First-principles data

According to hybrid DFT (HSE06), Fe on Ga's site next to In on Ga's site in β-Ga2O3 (C2/m) (charge +1, spin 2, on the Ga site with 6 O at a mean 2.00 Å and the Ga site with 6 O at a mean 2.00 Å, about C1 symmetry, nucleus: Fe with 6 O at 1.82 to 2.10 Å, part of the defect and with the most spin) (remark: transition-metal guests' couplings missed their lab check; the ground state is unsure; the orbital term is left out, and may be large) has a ⁵⁷Fe hyperfine principal value of smallest magnitude of -10.8 MHz, a principal component of the ⁵⁷Fe hyperfine tensor (second largest in magnitude) of -18.6 MHz, a principal ⁵⁷Fe hyperfine coupling constant of largest magnitude of -21.8 MHz and a core polarisation contribution to the ⁵⁷Fe Fermi contact coupling of -31.5 MHz.